According to r2SCAN+rVV10 on rescaled rev-vdW-DF2 geometries, the PtSi(011) slab with one Sc atom substituted at the Pt site 4.0 Å below its Si-terminated surface (cell edges b₀ < a₀ < c₀) (remark: the same calculation in rev-vdW-DF2 missed its lab check on pure metals) has a substitution energy (Sc taken from solid Sc, Pt returned to solid Pt) of 0.49 eV.
At the BEEF-vdW on rescaled rev-vdW-DF2 geometries level, substitutional Rh at a site 1.5 Å below the W(100) surface (remark: the same calculation in rev-vdW-DF2 missed its lab check on pure metals) shows a substitution energy (Rh taken from solid Rh, W returned to solid W) of 0.86 eV and a segregation energy (from the like site 4.6 Å deep, negative if this site is favored) of 0.13 eV.
At the PBEsol on r2SCAN geometries level, substitutional Mg on the Ru site in amorphous Ru80P20 (unweighted average over sites) (remark: not checked against measurements; a learned potential made the glass) shows a substitution energy (against bulk Mg and bulk Ru) of -0.18 eV.
At the r2SCAN+rVV10 on rescaled rev-vdW-DF2 geometries level, the Ir_Al defect 5.5 Å beneath the Al-terminated (110) surface of γ-TiAl (Miller indices refer to the four-atom cell) (remark: the same calculation in rev-vdW-DF2 missed its lab check on pure metals; the slab may have a lower magnetic state) shows a substitution energy (Ir taken from solid Ir, Al returned to solid Al) of -1.02 eV.